1. 2H-aluminum nitride, arsenic-for-aluminum substitution ($\mathrm{As_{Al}}$), charge state -1, 1 unpaired electron: r2SCAN As off-centering distance d$_{off}$ 0.38 Å
2. rutile tin dioxide (P4$_{2}$/mnm, No. 136), arsenic-for-oxygen substitution ($\mathrm{As_{O}}$), net charge +3, off-centre As in the optimised geometry, akin to an interstitial with an adjacent vacancy: r2SCAN As off-centering distance d$_{off}$ 1.27 Å